Task: estimate the PBEsol on HSE06 geometries result for a defect pair of Al on the B site and antisite N on the B sublattice in h-BN in P6_3/mmc (at the measured lattice, charge -1, spin 1/2, about C1 symmetry, nucleus: B with 3 N at 1.48 to 1.50 Å, with the most spin) (remark: this charge is never the stable one; a lower, rearranged state exists).
Answer: isotropic ¹¹B hyperfine coupling a 38.1 MHz, axial ¹¹B hyperfine coupling b (A∥ = a + 2b) 18.2 MHz, quadrupole coupling eQVzz/h of ¹¹B 1.39 MHz and net spin on the atom (in its Voronoi cell) 0.291 electrons